DFT results

formula & symmetry & functional & remark & D_calc [g/cm^3] \\
\hline
InCr3S5 & C2/m & r2SCAN meta-GGA & - & 4.16 \\
C14H18N4 & No. 7 & r²SCAN+rVV10 & - & 1.32 \\
Cu2Ge2Y & No. 129 & r2SCAN meta-GGA & - & 7.15 \\
Ba(O2)3 & C2/c & r2SCAN meta-GGA & - & 3.10 \\
BaMnS3 & No. 194 & r2SCAN meta-GGA & elastically unstable & 4.29 \\
Mn3Si5 & No. 118 & r2SCAN meta-GGA & - & 5.34 \\
MgO10Ti5 & No. 11 & r²SCAN+U & - & 3.80 \\
AgHfO(AsO4) & C2/c & r2SCAN meta-GGA & - & 6.63 \\